DFT results

## orthorhombic MgB4 [Pnma]
WC results
remark: doubtful: it includes the strain energy of another functional's geometry
formation energy: -0.15 eV per atom
observed: formation enthalpy -105.02 kJ/mol (powder, 298.15 K, equilibrium pressure)

## trigonal Ru3Co6Cu5 [P3m1]
r²SCAN results
remark: doubtful
elastic constant C44: 66.03 GPa
Poisson's ratio (Hill average): 0.327

## tetragonal Mg2Cd2ZnTe5 [I-4m2], indium incorporated on the cadmium sublattice (In_Cd), 10% In-doped
PBEsol results
remark: doubtful: the moment doesn't fit the electron count, so bands are partly filled on this k-mesh
net spin moment of the cell: 0.748 μB
largest spin moment on one atom: 0.149 μB

## Nb [Im-3m], Si substituting for Nb, 1 in 32
r²SCAN results
density of states within about 0.4 eV of the Fermi level: 1.239 states/eV per atom

## hexagonal Mg14NbBi [P-6m2], neutral missing magnesium atom (V_Mg) (next to 12 Mg), supercell size: 48 atoms, reference: pure elements
OFR2 results
remark: doubtful: it includes the strain energy of another functional's geometry
formation energy: 0.63 eV

## orthorhombic BaSrGa6AlIn [Imm2]
r²SCAN results
mean distance from In to its 5 nearest neighbours: 2.775 Å

## tetragonal HfAsP [P4/nmm], scandium incorporated on the hafnium sublattice (Sc_Hf), 1/8 substitution
r2SCAN+SOC results
remark: doubtful: it includes the strain energy of another functional's geometry
substitution energy: -0.10 eV

## tetragonal TiW2Mn [P4/nmm], molybdenum incorporated on the manganese sublattice (Mo_Mn), 25% Mo-doped
LDA results
density of states within about 0.4 eV of the Fermi level: 0.666 states/eV per atom

## PtPbAsO6 [P312], neutral Pt interstitial, 27-atom cell, from the pure elements
r2SCAN+rVV10 results
formation energy: 2.54 eV

## tetragonal K2Na2SSe [P4mm], neutral hydrogen interstitial defect (H_i), supercell size: 24 atoms, reference: pure elements
N12 results
remark: doubtful: it includes the strain energy of another functional's geometry
formation energy: 2.01 eV

## (101) tetragonal CuSn4 surface [P4/nbm], film thickness 8.6 Å
r²SCAN results
remark: doubtful
density of states within about 0.2 eV of the Fermi level: 0.350 states/eV per atom

## HfSTe [Pm], sheet, 2 layers
LDA results
density of states within about 0.2 eV of the Fermi level: 0.137 states/eV per atom

## trigonal TaWMo3N5 [P3m1], titanium incorporated on the tungsten sublattice (Ti_W), 1/4 substitution
MACE-MPA-0 (machine-learned potential) results
substitution energy: -2.65 eV

## Cr [Im-3m], (311) surface, 6.4 Å film
LDA results
remark: doubtful: it includes the strain energy of another functional's geometry
surface energy: 4.29 J/m²
observed: Cr (Im-3m): mean surface energy 2.3 J/m² (solid at melting point)

## trigonal SnSi3C2Ge2 [P3m1], neutral antisite germanium on the silicon sublattice (Ge_Si) (site 1 of 6), 48-site supercell
r2SCAN+D3(BJ) results
density of states within about 0.4 eV of the Fermi level: 0.100 states/eV per atom

## MgB7 [No. 74], Zn substitutional on B (site 1 of 5), 1 in 28
PET-OMat-S (machine-learned potential) results
substitution energy: 3.39 eV